Within LAK + Landauer transport, solute fluorine at the asymmetric Σ75 (3 -4 0)/(2 -11 10) interface between two body-centred cubic molybdenum grains misoriented by 52.2° (energetically lowest configuration sampled, 1.34 solute atoms per square nanometre) (remark: the same calculation in r2SCAN missed its lab check on pure metals' clean boundaries) is found to have an excess specific resistance relative to the clean boundary of 0.090 fΩ m², an area-specific resistance of 1.09 fΩ m², a mean electron reflection probability for incidence from the (3 -4 0) grain of 55.7 %, a mean electron reflection probability for incidence from the (2 -11 10) grain of 55.0 % and a Landauer conductance per unit cross-sectional area of 0.5078 ×10¹⁵ S/m².
Within PBEsol + Landauer transport, Mn on the Ru site at the Σ3 (112)[1-10] symmetric tilt grain boundary of CsCl-type RuAl (1.15 solutes per nm² of boundary) (remark: the same calculation in r2SCAN missed its lab check on pure metals' clean boundaries; what a magnetic solute adds depends strongly on the functional; may not be converged) is found to have an excess specific resistance relative to the clean boundary of 0.134 fΩ m², an area-specific resistance of 0.756 fΩ m², a ⟨R⟩, average electron reflection probability of 50.8 % and a Landauer conductance per unit cross-sectional area of 0.6716 ×10¹⁵ S/m².
Within PBEsol + Landauer transport, F at the (10-11)[1-210] symmetric tilt grain boundary in hcp Ru (substituting for Ru, 1.52 solute atoms per nm²) (remark: the same calculation in r2SCAN missed its lab check on pure metals' clean boundaries) is found to have an excess specific resistance relative to the clean boundary of 0.243 fΩ m², an area-specific resistance of 0.526 fΩ m², a ⟨R⟩, average electron reflection probability of 46.0 % and a Landauer conductance per unit cross-sectional area of 0.8739 ×10¹⁵ S/m².
Within LAK + Landauer transport, F at the symmetric Σ11 (113)[1-10] tilt GB in face-centered cubic Rh (on Rh sites, solute coverage 8.35 atoms/nm²) (remark: the same calculation in r2SCAN missed its lab check on pure metals' clean boundaries; the solute changed the boundary's structure) is found to have an excess specific resistance relative to the clean boundary of 0.447 fΩ m², an area-specific resistance of 0.633 fΩ m², a ⟨R⟩, average electron reflection probability of 60.2 % and a Landauer conductance per unit cross-sectional area of 0.9500 ×10¹⁵ S/m².
(111)-twinned MnP-type NiSi with Si replaced by Ni at the twin boundary (0.88 solutes per nm² of boundary) was studied in PBEsol + Landauer transport (remark: the same calculation in r2SCAN missed its lab check on pure metals' clean boundaries; may not be converged), where its excess specific resistance relative to the clean boundary equals 0.030 fΩ m², its area-specific resistance equals 1.50 fΩ m², its ⟨R⟩, average electron reflection probability equals 48.3 % and its Landauer conductance per unit cross-sectional area equals 0.3211 ×10¹⁵ S/m².
Cl at the Σ13 (510)[001] symmetric tilt grain boundary in fcc Cu (substituting for Cu, 3.07 solute atoms per nm²) was studied in r2SCAN + Landauer transport (remark: this method missed its lab check on pure metals' clean boundaries; may not be converged), where its excess specific resistance relative to the clean boundary equals 0.44 fΩ m², its area-specific resistance equals 0.552 fΩ m², its ⟨R⟩, average electron reflection probability equals 38.4 % and its Landauer conductance per unit cross-sectional area equals 0.6959 ×10¹⁵ S/m².
Cu-doped Σ5 (210)[001] symmetric tilt grain boundary in fcc Ir (on Ir sites, solute coverage 1.21 atoms/nm²) was studied in PBEsol + spin-orbit coupling + Landauer transport (remark: the same calculation in r2SCAN missed its lab check on pure metals' clean boundaries; may not be converged), where its excess specific resistance relative to the clean boundary equals 0.11 fΩ m², its area-specific resistance equals 0.606 fΩ m², its ⟨R⟩, average electron reflection probability equals 54.2 % and its Landauer conductance per unit cross-sectional area equals 0.8951 ×10¹⁵ S/m².
Cl substituting for Si at the Σ5 (310)[001] symmetric tilt grain boundary in fluorite CoSi2 (1.12 solutes per nm² of boundary) was studied in PBEsol + Landauer transport (remark: the same calculation in r2SCAN missed its lab check on pure metals' clean boundaries; a lower structure may exist; may not be converged), where its excess specific resistance relative to the clean boundary equals 0.37 fΩ m², its area-specific resistance equals 2.60 fΩ m², its ⟨R⟩, average electron reflection probability equals 67.8 % and its Landauer conductance per unit cross-sectional area equals 0.2606 ×10¹⁵ S/m².